Simulation summary

With LAK, we obtain for neutral antisite Zr on the Al sublattice (Zr_Al) in 211 MAX phase Zr₂AlC (32-atom cell, from the pure elements) (remark: doubtful: it includes the strain energy of another functional's geometry) a ΔE_f of 1.15 eV.
With PBEsol, we obtain for a neutral vacancy on the Bi sublattice (V_Bi) in Bi₂O₂Se (bismuth oxyselenide) (I4/mmm) (25-atom cell, from the pure elements) (remark: doubtful) a ΔE_f of 4.58 eV.
Calculations on neutral antisite Ge on the C sublattice (Ge_C) in C1 Ge1 Si2 (R3m) (28-atom cell, from the pure elements) with MACE-MPA-0 (machine-learned potential) yield a ΔE_f of 0.22 eV.
Calculations on a neutral Al vacancy (next to 6 Al, 2 Ir, 2 Ni and 4 Ru) in Ru3IrNi2Al6 (P4mm) (24-atom cell, from the pure elements) with PBEsol yield a ΔE_f of 3.87 eV.
Calculations on a neutral vacancy on the Zr sublattice (V_Zr) in ordered Hf₀.₅Zr₀.₅O₂ (Pc) (24-atom cell, from the pure elements) with TPSS (remark: doubtful: it includes the strain energy of another functional's geometry) yield a ΔE_f of 16.60 eV.
Calculations on neutral Li at an interstitial site (Liᵢ) in ordered CdS₀.₅Te₀.₅ (P3m1) (under -0.75% of biaxial strain in the (0001) plane (on the ordered crystal's own axes), 36-atom cell, from the pure elements) with PBEsol+D3(BJ) (remark: doubtful: it includes the strain energy of another functional's geometry) yield a ΔE_f of -0.49 eV.
With MACE-MPA-0+D3(BJ) (machine-learned potential), we obtain for a neutral vacancy on the Se sublattice (V_Se) (site 1 of 3) in ordered InSe₀.₇₅S₀.₂₅ (P3m1) (32-atom cell, from the pure elements) a ΔE_f of 2.40 eV.
Calculations on the neutral Sc self-interstitial (Scᵢ) in S4 Sc2 Zn1 (Fd-3m) (28-atom cell, from the pure elements) with PBE yield a ΔE_f of -1.02 eV.
With PBE, we obtain for a neutral H interstitial in Y2Sc2InN5 (C2/m) (30-atom cell, from the pure elements) a ΔE_f of 0.79 eV.
Calculations on a neutral vacancy on the Bi sublattice (V_Bi) (site 2 of 3) in Bi3 Ge1 Sc1 Te7 (P3m1) (36-atom cell, from the pure elements) with LDA (remark: doubtful: it includes the strain energy of another functional's geometry) yield a ΔE_f of 2.15 eV.
With PBE, we obtain for the neutral C self-interstitial (Cᵢ) in ordered Ge₀.₅Si₀.₅C (R3m) (28-atom cell, from the pure elements) (remark: doubtful: it includes the strain energy of another functional's geometry) a ΔE_f of 5.81 eV.
With PBEsol, we obtain for a neutral vacancy on the Sc sublattice (V_Sc) in Al1 N3 Sc2 (I4/mmm) (30-atom cell, from the pure elements) (remark: doubtful: it includes the strain energy of another functional's geometry) a ΔE_f of 9.60 eV.
With PET-OMAD-S (machine-learned potential), we obtain for neutral antisite Zn on the S sublattice (Zn_S) (site 5 of 6) in ordered Hg₀.₁₂₅Zn₀.₈₇₅S₀.₇₅Se₀.₂₅ (Cm) (32-atom cell, from the pure elements) a ΔE_f of 4.35 eV.
Calculations on a neutral vacancy on the Mg sublattice (V_Mg) in antifluorite magnesium germanide (24-atom cell, Ge-rich) with revTPSS (remark: doubtful: it includes the strain energy of another functional's geometry) yield a ΔE_f of 1.28 eV.
With PBEsol, we obtain for a neutral vacancy on the S sublattice (V_S) (site 1 of 3) in ordered ZnS₀.₅Se₀.₅ (P3m1) (48-atom cell, from the pure elements) a ΔE_f of 3.79 eV.
Calculations on a neutral vacancy on the P sublattice (V_P) in ordered InAs₀.₇₅P₀.₂₅ (P-43m) (32-atom cell, from the pure elements) with PBEsol (remark: doubtful: it includes the strain energy of another functional's geometry) yield a ΔE_f of 2.73 eV.
With PBEsol, we obtain for a neutral vacancy on the Si sublattice (V_Si) in B20 cobalt monosilicide (P2₁3) (32-atom cell, Co-rich) a ΔE_f of 1.63 eV.
Calculations on neutral antisite S on the Se sublattice (S_Se) in Janus PtSSe (27-atom cell, from the pure elements) with PET-MAD-S 1.6 (machine-learned potential) (remark: doubtful: it includes the strain energy of another functional's geometry) yield a ΔE_f of -0.13 eV.
With r2SCAN, we obtain for a neutral Zr vacancy in C15 ZrV2 (Fd-3m) (24-atom cell, Zr-rich) a ΔE_f of 3.31 eV.
With PET-MAD-S 1.6 (machine-learned potential), we obtain for a neutral vacancy on the Ti sublattice (V_Ti) in TiC (titanium carbide) (R-3m) (under +3% of biaxial strain in the (111) plane, 32-atom cell, C-rich) a ΔE_f of 6.92 eV.
Calculations on a neutral Sc-on-Al antisite in ScAl (R-3m) (under +4.5% of biaxial strain in the (111) plane, 32-atom cell, Sc-rich) with PBE (remark: doubtful: it includes the strain energy of another functional's geometry) yield a ΔE_f of -0.15 eV.
With PBE, we obtain for a neutral vacancy on the O sublattice (V_O) (site 5 of 5) in BaTiO₃ (BTO) (C222₁) (30-atom cell, from the pure elements) a ΔE_f of 4.83 eV.
With PBE, we obtain for a neutral vacancy on the N sublattice (V_N) (site 5 of 6) in Al2 In1 N3 (Cm) (36-atom cell, from the pure elements) a ΔE_f of 4.12 eV.
Calculations on a neutral vacancy on the Se sublattice (V_Se) (next to 3 Ge) in ordered Sn₀.₅Ge₀.₅Se₀.₅Te₀.₅ (Pm) (32-atom cell, from the pure elements) with MACE-MPA-0 (machine-learned potential) (remark: doubtful: it includes the strain energy of another functional's geometry) yield a ΔE_f of 1.95 eV.